Sc4Ag2AuAl (space group R-3m); SevenNet-0 (machine-learned potential); volume per atom: 20 A^3/atom